Simulation summary

Ba4Ti3O10 in No. 42 / DD-r2SCANH with spin-orbit coupling / computed band gap 4.48 eV
Mg2HgSe3 in No. 36 / DD-RSH-CAM with spin-orbit coupling / computed band gap 2.88 eV
K2Y2B2P4O16(OH)2 in P-1 / DD-RSH-CAM with spin-orbit coupling / computed band gap 10.29 eV
Sc2VTe4 in No. 8 / DFT (r2SCAN) / computed band gap 0.62 eV